[DFT (r2SCAN)] BP(001) contacted by Cu: interface energy = 1.35 J/m2
[DFT (r2SCAN)] Dy on CdS(000-1): interface energy = -4.39 J/m2
[DFT (r2SCAN)] SiGe(110) contacted by Zn: interface energy = 0.839 J/m2
[DFT (r2SCAN)] SiGe(100) contacted by Tl: interface energy = 0.770 J/m2
[DFT (r2SCAN)] In2AsP(110) contacted by Ru2Si: interface energy = 0.961 J/m2
[DFT (r2SCAN)] AlGaSb2(001) contacted by Re: interface energy = 1.35 J/m2
[DFT (r2SCAN)] ZnS(110) contacted by TiSi: interface energy = 0.858 J/m2
[DFT (r2SCAN)] GaAs(110) contacted by Dy: interface energy = -5.00 J/m2
[DFT (r2SCAN)] BAs(001) contacted by MoSi2: interface energy = 1.42 J/m2
[DFT (r2SCAN)] AlP(001) contacted by TiSi: interface energy = 0.811 J/m2
[DFT (r2SCAN)] Si(100) contacted by Re: interface energy = 1.12 J/m2
[DFT (r2SCAN)] GaSb(110) contacted by TaGe2: interface energy = 1.11 J/m2